First-principles data

Within r2SCAN meta-GGA, Ta2Ni5Pd5 (space group Pmmm) (-1% uniaxial strain along [010]) is found to have a density of states N(E) averaged over approximately EF ± 0.4 eV of 0.742 states/eV per atom, an E_strain of 0.718 meV atom⁻¹ and a uniaxial stress (tension positive) of -1.715 GPa.